Computed values

formula; space group; case; functional; remark; result
PbGeTeO₆(11-20); No. 149; 7.7-Å-thick slab; GGA-PBEsol; -; calculated direct gap Eg,dir 2.236 eV
BaHfSe₃(0 0 1); No. 63; 10.4-Å-thick slab; GGA-PBEsol; -; calculated direct gap Eg,dir 1.296 eV
KAuSe; No. 63; -; HSE06; -; calculated direct gap Eg,dir 2.973 eV
PdPbF₆(11-20); No. 166; 11.0-Å-thick slab; HSE12s; -; calculated direct gap Eg,dir 3.963 eV
Sn₄GeSSe₉; No. 8; 2D sheet, 1L; HSE06+D3(BJ); -; calculated direct gap Eg,dir 1.179 eV
NaCaClBr2; Cmcm; (100) surface, 4.1 Å film; HSE06; -; calculated direct gap Eg,dir 5.136 eV
BaMg₂O₃(1 0 0); No. 71; 8.9-Å-thick slab; r²SCAN; -; calculated direct gap Eg,dir 2.953 eV
Pb₃S₂I₂; -; thin (110)-oriented layer, ≈12-Å-thick layer with the outermost Pb substituted by Ge, indices in the ordered crystal's lattice basis; HSE06; -; calculated direct gap Eg,dir 2.662 eV
Bi₂Sb₂S₃Se₃; No. 26; 2D sheet, 1L; HISS; -; "calculated direct gap Eg,dir 1.804 eV; hole effective mass mh* harmonically averaged over directions 0.984 mₑ"
Cd₃Zn₂SSe₄(11-20); No. 160; 6.2-Å-thick slab; optPBE-vdW; -; calculated direct gap Eg,dir 1.553 eV
strontium lanthanum gallate(1 0 0); No. 107; 9.6-Å-thick slab; HSE06; -; calculated direct gap Eg,dir 3.928 eV
Ga4Se3S; Cm; -; rev-vdW-DF2; -; calculated direct gap Eg,dir 0.845 eV
rubidium hexafluorohafnate(11-20); No. 164; 6.1-Å-thick slab; GGA-PBEsol; -; calculated direct gap Eg,dir 6.257 eV
KCd₂F₅(1 0 0); No. 71; 3.5-Å-thick slab; HSE06; -; calculated direct gap Eg,dir 5.538 eV
PZO; No. 14; -; GGA-PBEsol; -; calculated direct gap Eg,dir 3.021 eV
ordered MgS₀.₂Te₀.₈(1 0 0); No. 119; 6.7-Å-thick slab; HSE06; doubtful: the cells may differ in a second way, such as a distortion that only some of them made, so their differences needn't come from the stated change; calculated direct gap Eg,dir 2.938 eV